r2SCAN+rVV10 predicts that Ruddlesden-Popper Sr2TiO4 with 1 Sr replaced by K and 1 Ti replaced by Ta per 4 formula units (energetically preferred among the configurations studied, mechanically free, space group No. 25 (Pmm2)) (remark: not checked against measurements) has an effective CN of K atoms of 8.7, a maximum atomic displacement of K relative to its ideal position of 0.13 angstrom, an average length of the bonds to titanium of 1.953 angstrom, a shortest Ti–ligand distance of 1.883 angstrom, an effective CN of Ti atoms of 5.9 and a maximum atomic displacement of Ti relative to its ideal position of 0.05 angstrom.